Relaxed structures from a DFT study of the aqueous cleavage of the Si-Si bond of SiH(OH)-Si on an edge of a ten-atom cage cut from silicon and capped with H, as on a (100) face (a cluster model of silicon) by F⁻ with NH4⁺; 3 further explicit waters, its parts already together

They can include metastable forms and fragments. Learned potentials proposed many of the starting structures.

The reactants' complex (1 F, 26 H, 1 N, 4 O and 10 Si atoms, singlet), relaxed in B3LYP-D4 in a continuum of water:
42
pbc="F F F"
O 0.795 0.256 2.255
Si 1.51 0.584 0.793
Si 0.737 -0.839 -0.916
Si 1.763 -0.269 -2.951
Si 1.259 1.952 -3.512
Si -1.069 2.18 -3.713
Si -2.102 1.631 -1.677
Si -1.585 -0.596 -1.14
Si -1.3 3.093 -0.024
Si 1.016 2.81 0.231
Si 2.048 3.358 -1.807
F 1.321 -1.896 3.425
N -1.294 -2.465 3.378
O -0.951 -4.207 1.121
O -1.892 0.286 2.874
O 1.699 -3.857 1.757
H 1.041 -0.613 2.728
H 2.991 0.423 0.906
H 1.06 -2.26 -0.597
H 3.239 -0.437 -2.838
H 1.285 -1.182 -4.027
H 1.915 2.311 -4.803
H -1.409 3.58 -4.09
H -1.567 1.284 -4.794
H -3.58 1.787 -1.811
H -2.095 -1.49 -2.217
H -2.265 -0.984 0.127
H -2.001 2.847 1.266
H -1.588 4.496 -0.435
H 1.516 3.722 1.303
H 3.526 3.218 -1.687
H 1.751 4.778 -2.143
H 1.616 -3.084 2.383
H -0.266 -2.299 3.54
H -1.728 -2.901 4.195
H -1.73 -1.539 3.189
H -1.131 -3.822 0.25
H -1.382 -3.087 2.549
H -2.426 0.475 2.088
H -0.956 0.383 2.578
H 2.2 -3.516 1.001
H 0.027 -4.11 1.249

The products' complex (1 F, 26 H, 1 N, 4 O and 10 Si atoms, singlet), relaxed in B3LYP-D4 in a continuum of water:
42
pbc="F F F"
O -1.777 0.576 1.878
Si -1.833 -0.924 1.347
Si -2.021 -1.255 -0.992
Si -1.021 -3.321 -1.502
Si 1.297 -3.166 -1.838
Si 1.641 -1.754 -3.68
Si 0.959 0.421 -3.121
Si -1.301 0.434 -2.465
Si 2.398 1.218 -1.448
Si 2.086 -0.091 0.467
Si 2.476 -2.364 0.031
F -3.204 -1.66 1.905
N -0.823 2.873 0.861
O 1.308 3.106 2.729
O -3.921 1.96 2.702
O -0.089 1.076 3.891
H 2.936 0.37 1.6
H -0.758 -1.79 1.912
H -3.482 -1.408 -1.274
H -1.311 -4.286 -0.403
H -1.612 -3.88 -2.751
H 1.818 -4.529 -2.154
H 0.857 -2.258 -4.842
H 3.078 -1.739 -4.07
H 1.073 1.302 -4.321
H -2.101 0.274 -3.714
H -1.642 1.773 -1.906
H 2.099 2.645 -1.14
H 3.806 1.131 -1.924
H 0.669 0.097 0.862
H 3.932 -2.538 -0.238
H 2.139 -3.176 1.233
H 0.021 3.074 1.442
H -1.223 1.933 1.169
H -0.564 2.848 -0.129
H -1.521 3.61 1
H 0.907 2.335 3.208
H 2.172 2.794 2.421
H -4.023 1.763 3.645
H -3.14 1.413 2.414
H -0.729 0.847 3.156
H 0.423 0.267 4.041

An intermediate (1 F, 26 H, 1 N, 4 O and 10 Si atoms, singlet), relaxed in B3LYP-D4 in a continuum of water:
42
pbc="F F F"
O 1.981 -1.87 -0.387
Si 0.385 -1.249 -0.444
Si -0.341 0.26 -2.103
Si -2.329 -0.585 -3.022
Si -3.942 -0.82 -1.331
Si -4.351 1.306 -0.422
Si -2.378 2.176 0.511
Si -0.786 2.379 -1.204
Si -1.691 0.716 2.219
Si -1.194 -1.384 1.301
Si -3.182 -2.234 0.385
F 1.179 0.224 0.476
N 3.379 1.456 -0.574
O 2.298 0.263 2.927
O 3.789 -1.726 1.669
O 5.517 -0.036 0.44
H 2.035 -2.739 -0.812
H -0.143 -2.503 -1.176
H 0.664 0.397 -3.204
H -2.875 0.327 -4.069
H -2.087 -1.903 -3.675
H -5.209 -1.36 -1.91
H -4.86 2.218 -1.486
H -5.408 1.214 0.626
H -2.676 3.522 1.088
H 0.457 3.011 -0.679
H -1.34 3.31 -2.231
H -2.803 0.626 3.211
H -0.521 1.293 2.938
H -0.753 -2.306 2.395
H -4.255 -2.332 1.417
H -2.974 -3.607 -0.157
H 4.232 0.933 -0.254
H 2.525 1.013 -0.167
H 3.437 2.435 -0.273
H 3.318 1.429 -1.597
H 1.642 0.023 3.599
H 1.795 0.291 2.082
H 3.342 -1.098 2.28
H 3.135 -1.823 0.934
H 6.028 -0.529 -0.22
H 4.956 -0.717 0.9

An intermediate (1 F, 26 H, 1 N, 4 O and 10 Si atoms, singlet), relaxed in B3LYP-D4 in a continuum of water:
42
pbc="F F F"
O -1.285 -1.582 0.935
Si -1.415 -0.999 2.469
Si 0.063 0.752 2.966
Si -0.861 2.877 2.541
Si -0.156 3.919 0.562
Si 2.181 3.752 0.458
Si 2.754 1.505 0.109
Si 2.19 0.308 2.05
Si 1.621 0.693 -1.781
Si -0.68 0.587 -1.314
Si -1.143 2.892 -1.305
F -2.948 -0.466 2.672
N 0.658 -3.328 -2.518
O -1.974 -2.468 -2.967
O 0.788 -3.356 0.281
O -2.939 -3.282 -0.522
H -1.118 -0.869 0.203
H -1.29 -2.167 3.37
H 0.215 0.655 4.451
H -0.48 3.735 3.701
H -2.346 2.753 2.569
H -0.542 5.359 0.677
H 2.698 4.582 -0.668
H 2.803 4.275 1.709
H 4.239 1.396 -0.033
H 2.295 -1.16 1.809
H 3.185 0.636 3.113
H 2.079 1.538 -2.931
H 2.194 -0.664 -2.056
H -1.194 0.269 -2.713
H -2.611 3.164 -1.188
H -0.704 3.68 -2.502
H 0.835 -4.257 -2.914
H 1.329 -2.661 -2.912
H -0.321 -3.021 -2.748
H -3.865 -3.055 -0.351
H -2.389 -2.74 -2.111
H -1.873 -1.502 -2.894
H 1.594 -2.945 0.631
H 0.065 -2.748 0.55
H -2.419 -2.701 0.078
H 0.769 -3.356 -1.474
